low-density a-InGaZnO₄ model with ρ = 5.53 g·cm⁻³, O atom (bonded to 2 In and 1 Ga at 1.83 to 2.23 Å), quenched, defect-free, sample ID 5 by HSE06 on r2SCAN geometries (remark: such values missed their lab check; a learned potential made the glass) -> NQCC C_Q for ¹⁷O 5.94 MHz